Compound & Symmetry & System & Theory & S (900 K, doping 1e+18 cm⁻³) [uV/K] & S (900 K, doping 1e+19 cm⁻³) [uV/K] & S (900 K, doping 1e+20 cm⁻³) [uV/K] & S (900 K, doping 1e+21 cm⁻³) [uV/K] \\
\hline
scheelite-type AgTcO4 & I41/a & electrons & r2SCAN with spin–orbit coupling & -719 & -521 & -324 & -137 \\
BaLaAgTeS₂ & #63 & holes & HSE06 with spin–orbit coupling & 638 & 440 & 243 & 75 \\